Simulation summary

When an In atom (bonded to 6 O; 3.00 Å from the defect) at interstitial H (charge -1; as H on metal; nearest metals Zn at 1.6 Å, In at 2.1 Å, Zn at 2.8 Å, In at 3.0 Å and Ga at 3.3 Å) in InGaZnO4 in the amorphous phase is calculated with LAK on r2SCAN geometries (remark: such values missed their lab check, which had only other elements; a learned potential made the glass; usually not the lowest form at this charge), the quadrupole coupling constant C_Q of ¹¹⁵In is -208 MHz. We ran PBE0-D3(BJ)/SMD//B3LYP-D4 on HF attack on Si(OH)3-C(SiH3)3 (a cluster representing SiC or SiCO) in water leading to Si–C cleavage (3 additional explicit H₂O, etchant at 1 mol L⁻¹, associative reaction path) (remark: this method missed its lab check; rough, as its top isn't a saddle) and found that its ΔG‡(25 °C, largest rise from reactants or any earlier minimum) is 101.8 kJ/mol and its log10 of the pseudo-first-order Eyring rate constant per bond in s⁻¹ at 25 °C and 1 mol/L etchant is -5.0. We ran r2SCAN+rVV10//rev-vdW-DF2 on the elementary step cyclo[CH(SiH)CHCHCHCH]* → cyclo[CH(Si)CHCHCHCH]* + H* on the Co/Si-terminated CoSi2(110) surface (remark: not checked against measurements) and found that its ΔEr (each adsorbed species calculated separately) is -0.02 eV. We ran LAK on r2SCAN geometries on InGaZnO4 (R3m) with Ce on 11.1% of the Ga sites (1.4×10²¹ cm⁻³) (crystal with Ga and Zn in separate layers, periodic array of neutral dopants, at the undoped r2SCAN lattice, no spin-orbit coupling) (remark: the same calculation in HSE06 missed its lab check; dopant states pin the Fermi level, so the carrier count is an estimate) and found that its increase in the optical gap ΔEg,opt (undoped host, rigid bands, equal electron density) is 0.552 eV, its optical effective mass for the same electron doping modeled by a rigid Fermi-level shift in the undoped host is 0.325 m_e and its unscreened plasma frequency ħω_p (rigid-band model of the undoped host, same electron density) is 1.08 eV. We ran ωB97M-V/SMD//B3LYP-D4 with 12 explicit outer waters on the aqueous equilibrium [Zn(H2O)6]²⁺ + C4H2O4²⁻ ⇌ [Zn(C4H2O4)(H2O)5] + H2O (ligand, in any protonation state: maleate) (remark: this method missed its lab check; the method's mean absolute error on like measurements is 1.8 log units) and found that its log K for binding at 25 °C is 5.9 and its standard reaction free energy ΔG° at 25 °C is -33.9 kJ/mol. We ran PBEsol on random substitution of aluminum by yttrium in orthorhombic AlY in Cmcm, no. 63 (c = 6.2/100 per lattice site, or 12% relative to Al sites only) (remark: even the perfect host changes shape in PBEsol, so it may not keep this structure; a cell changed shape, which a film might not allow) and found that its RMS atomic displacement from lattice sites is 0.29 Å and its largest principal strain against the perfect crystal at equal volume (in any cell, uncertain by up to 2 points) is 13.1 %. When gaseous SiMe(NMe2)3 (name: tris(dimethylamino)(methyl)silane) is calculated with binary-encounter-Bethe (BEB) theory on Hartree-Fock orbitals with an ωB97M-V threshold (remark: not checked against measurements), the electron-impact ionization rate constant (Maxwellian EEDF, Te = 2 eV) is 7.9e-16 m³/s, the electron-impact ionization rate constant (Maxwellian EEDF, Te = 3 eV) is 5.6e-15 m³/s, the electron-impact ionization rate constant (Maxwellian EEDF, Te = 5 eV) is 3.5e-14 m³/s and the electron-impact ionization rate constant (Maxwellian EEDF, Te = 10 eV) is 1.9e-13 m³/s. When the gas-phase dissociation AlCl(PH3) → AlCl + PH3 is calculated with CCSD(T)//ωB97X-D3(BJ) (remark: not checked against measurements), the bond dissociation energy at 0 K is 0.07 eV. We ran harmonic transition-state theory on rev-vdW-DF2 on CCHC(C)CHO(ads) → CCHC(C)CO(ads) + H(ads) on the Ru(10-11) surface (remark: this method missed its lab check on barriers) and found that its log10 of the forward rate coefficient in s⁻¹ at 200 °C is 6.7, its log10 of the forward rate coefficient in s⁻¹ at 300 °C is 7.9, its log10 of the forward rate coefficient in s⁻¹ at 400 °C is 8.7 and its log10 of the reverse rate constant in s⁻¹ at 300 °C, per site at unit coverages is 6.7. We ran r2SCAN ΔSCF on r2SCAN+rVV10 geometries on a C atom (bonded to 3 H and Al; one of 2 alike) of intact adsorbed AlMe2Cl on Mo(110), with half a layer of O in threefold hollows (2×1) (coverage 0.89 per nm²) (remark: not checked against measurements; at best metastable, as a reacted form is lower) and found that its C 1s XPS chemical shift vs. gas-phase Al(CH3)2Cl (its C bonded to 3 H and Al), corrected by adding the work function of the surface without the adsorbate is -1.52 eV, its initial-state part of the C 1s shift (relative to C bonded to 3 H and Al in gaseous AlMe2Cl, after adding the adsorbate-free surface's work function) is -0.02 eV and its final-state (screening) part of the C 1s shift (relative to C bonded to 3 H and Al in gaseous AlMe2Cl, after adding the adsorbate-free surface's work function) is -1.50 eV. When rock salt GaN with Sc on 29.2% of the cation sites (stress-free, one quasi-random Ga34Sc14N48 cell) is calculated with r2SCAN+rVV10, the unit-cell parameter a is 4.302 Å. When the reaction Rh(EtCp)(chd)* → Rh(cyclo[CH2CHCHCHCHCH])(EtCp)* + H* on Rh(111) (chd: 1,3-cyclohexadiene) is calculated with optB88-vdW//rev-vdW-DF2 (remark: the same calculation in rev-vdW-DF2 missed its lab check), the intrinsic activation energy of the surface step, from the adsorbed reactant is 0.76 eV and the transition-state energy referenced to the vapour-phase reactant is -0.75 eV. We ran DD-r2SCAN on a tellurium atom occupying an oxygen lattice site in monoclinic ZrO2 in P2_1/c, no. 14 (charge-state-specific ground-state geometry) (remark: not checked against measurements) and found that its ε(2+/0) − Ev is 3.27 eV, its linear pressure coefficient of ε(+2/0) − E_VBM is -26 meV/GPa and its d(EC − ET)/dp, +2/0 level is 28 meV/GPa. When an intermediate of the gas-phase ligand exchange TiI4 + Al(C2H5)3 → Ti(C2H5)I3 + Al(C2H5)2I (singlet, with both the old and the new bonds) is calculated with ωB97X-D3(BJ), the ΔS with respect to the free reactants at 298 K and 1 bar is -196.6 J/(mol K), the titanium–aluminum interatomic distance for the additional bond joining the reactants is 2.65 Å, the Mayer bond order of the extra titanium–aluminum bond connecting the two reactant fragments is 0.24, the titanium–carbon interatomic distance for the additional bond joining the reactants is 2.50 Å, the Mayer bond order of the extra titanium–carbon bond connecting the two reactant fragments is 0.44 and the sum of Hirshfeld charges on the atoms of the first reactant is -0.09 e. We ran PBEsol + Landauer transport on Co at the Σ9 (114)[1-10] symmetric tilt boundary in face-centred cubic Cu (substitutional solute on the Cu site, 3.69 atoms nm⁻²) (remark: the same calculation in r2SCAN missed its lab check on pure metals' clean boundaries; a lower structure may exist; the solute hardly binds there; the solute's site lies off the boundary plane; the functionals differ widely on the added resistance; what a magnetic solute adds depends strongly on the functional; may not be converged) and found that its solute-induced increase in specific grain boundary resistance is 0.187 fΩ m², its resistance–area product (RA) is 0.305 fΩ m², its electron reflection coefficient R (mean) is 25.7 % and its Landauer conductance per unit area is 0.8439 ×10¹⁵ S/m². When sodium at an interstitial site in GaAs (net charge +1 e) is calculated with HSE06 (partly with r2SCAN force constants) + T-matrix (remark: not checked against measurements; the defect's scattering is probably a little low; a weak resonance can come from the cell's size), the resonance frequency for phonon scattering is 3.7 THz. We ran rev-vdW-DF2 on the surface reaction CH2C_ads → CH2_ads + C_ads over Co(0001) (remark: this method missed its lab check) and found that its intrinsic activation energy of the surface step, from the adsorbed reactant is 1.45 eV. We ran HSE06-D3(BJ)//r2SCAN+rVV10 with a ωB97M-V cluster correction on the etch step (*Ge)GeF3 + HCl(g) → *GeH + GeClF3(g) (HCl breaking the last Ge-Ge back bond; once the site has reacted with 2 HF) on H-Ge(100) surface (2×1, 1 H on each dimer atom) (1.28 nm² surface cell) (remark: not checked against measurements; a better way to the gas may need less; may include the relief of strain in an etched pit; other bonds change too) and found that its desorption energy of the gas-phase product is 0.43 eV. We ran r2SCAN on a Ga atom (bonded to 4 O; 3.33 Å from the defect) (the lower in coupling of 2 such) at an O vacancy (charge +2; the missing O was bonded to 3 Ga; nearest metals Ga at 2.0 Å, Ga at 2.1 Å, Ga at 2.5 Å, In at 3.0 Å and Ga at 3.3 Å) in amorphous indium gallium oxide with an atomic In:Ga ratio of 1:5 (remark: such values missed their lab check; a learned potential made the glass; the sign means little, as η is near 1) and found that its NQCC C_Q for Ga-71 is -18.1 MHz and its electric field gradient asymmetry parameter is 0.96. When the gas-phase ion-pair formation e⁻ + tBuCOOH → tBu⁺ + HOCO⁻ + e⁻ (parent molecule: pivalic acid) is calculated with PBE0-D3(BJ)//ωB97X-D3(BJ) (remark: not checked against measurements), the thermochemical threshold Eth(0 K) is 9.10 eV. When the reaction GaCl2(NC4H8)(g) → GaCl2(g) + NC4H8(g) (ligand: pyrrolidino) is calculated with r2SCAN-D4//ωB97X-D3(BJ) (remark: not checked against measurements), the bond dissociation energy at 0 K is 2.82 eV. When the aqueous cleavage of the Si-N bond of Si(OSi(OH)3)(OH)2-NHSiH3 (a cluster model of nitride with silica on it) by OH⁻ (3 additional explicit H₂O, etchant at 1 mol L⁻¹, associative reaction path) is calculated with PBE0-D3(BJ)/SMD//B3LYP-D4 (remark: this method missed its lab check), the Gibbs free energy of the reactant complex relative to the separated reactants at 25 °C is -31.2 kJ/mol, the relative Gibbs energy of TS1 (Si-O bond forming and H transfer, 25 °C, separated reactants taken as zero) is 22.2 kJ/mol, the free energy of intermediate 1 (adduct) at 25 °C with respect to the separated reactants is 4.3 kJ/mol, the ΔG of TS2 vs. separated reactants (H transfer, 25 °C) is 28.8 kJ/mol, the relative Gibbs energy of the adduct INT2 (25 °C, separated reactants as zero) is 3.4 kJ/mol and the free energy of the product complex with respect to the isolated reactants at 25 °C is -54.0 kJ/mol. When gaseous GeMe2Br (name: bromodimethylgermanium) is calculated with binary-encounter-Bethe (BEB) theory on Hartree-Fock orbitals with an ωB97M-V threshold (remark: not checked against measurements), the total electron ionization (EI) cross-section maximum is 13.4 Å² and the electron energy at the peak of the ionisation cross section is 64 eV. When Ga-substituted In2O3 (Ia-3, 3.12% of In atoms replaced, dopant density 9.5×10²⁰ cm⁻³) (charge-neutral periodic doping, site bonded to 6 oxygen atoms, cell fixed to the undoped r2SCAN lattice, dopant site symmetry -3, no spin-orbit interaction) is calculated with r2SCAN (remark: not checked against measurements; another form is close in energy, and other methods may prefer it), the number of free carriers per dopant atom in the host bands is 0.00. When the reaction Mg* + SiF4(g) → [1 Si in Mg's place, with 2 F adsorbed]* + MgF2(g) at a top Mg atom (originally bonded to 5 O) on clean MgO(100) surface (1.41 nm² surface cell) is calculated with RPBE//r2SCAN+rVV10 (remark: not checked against measurements), the ΔE_rxn of the conversion is 2.30 eV. When the gas-phase dissociation MoO2Cl(NEt2)⁺ → MoOCl(NEt2)⁺ + O is calculated with ωB97M-V//ωB97X-D3(BJ) (remark: not checked against measurements; the ion is at best metastable), the 0 K dissociation energy is 4.82 eV. When a C atom (in C3H6O2; bonded to 2 H and 2 C) of reacted EtCOOH (turned into C4H9O2 (with CH3 from the slab, on Si)) on α-cristobalite SiO2(101) with 2.4 OSiMe3 and 2.4 OH per nm² (coverage 0.61 per nm²) is calculated with r2SCAN ΔSCF on r2SCAN+rVV10 geometries (remark: its lab check passed, but had no case like this; one of several forms of this termination; other products may be lower), the carbon 1s ionisation energy referred to the adsorbate-free surface's vacuum level after calibration against a single measured line is 289.43 eV. When an O atom (neighbours Ga at 1.86 Å (which has 4 O), Ga at 1.90 Å (5 O), In at 2.28 Å (6 O), In at 2.45 Å (6 O)) in amorphous In-Ga oxide (In:Ga = 2:1) (defect-free, quenched sample 2) is calculated with LAK ΔSCF on r2SCAN geometries (remark: not checked against measurements; a learned potential made the glass), the O 1s core-level shift (CLS) from the mean O binding energy in the pristine film is 0.44 eV. When an isolated [111] nanowire with a diameter of 1.06 nm, made of cubic AlCo in Pm-3m, no. 221 (38 atoms per unit cell, composition Al19Co19) is calculated with RPBE on rescaled PBEsol geometries (remark: not checked against measurements), the per-atom excess energy E_exc vs. bulk (0 K) is 0.613 eV atom⁻¹ and the excess energy per unit nominal surface area at 0 K is 2.23 J m⁻². We ran transition-state theory on r2SCAN+rVV10 on one NH3 molecule in hydrogenated amorphous SiCN with 21 atomic percent hydrogen (simulated as Si46N32C26H28) (at one supercell's bottleneck, ringed by 11 Si, 5 C and 6 N atoms and centred 1.79 Å from the nearest atom of the empty host, with a closest H–N contact of 1.85 Å) (remark: not checked against measurements; the glass is a bond-switching model; for the intact gas, which may also react with the glass; uncertain by an order of magnitude or more; a real film may be far more permeable) and found that its log10 P at 200 °C for that cell (dilute-gas permeability P in mol/(m·s·Pa)) is -20.4 and its log10 P at 400 °C for that cell (dilute-gas permeability P in mol/(m·s·Pa)) is -18.8. When the gas-phase reaction SiCl3OH → SiCl2OH + Cl is calculated with a collision-limit estimate on ωB97M-V//PBE0-D3(BJ) with Lindemann falloff (remark: not checked against measurements), the log10 of the upper limit to the rate constant in s⁻¹ at 300 °C in 100 Pa of N2 is -25.8. We ran ωB97M-V//ωB97X-D3(BJ) on gaseous Ru(acac)(CO)⁺ (cation of: (acetylacetonato)(carbonyl)ruthenium) and found that its spin multiplicity of the lowest electronic state is 1.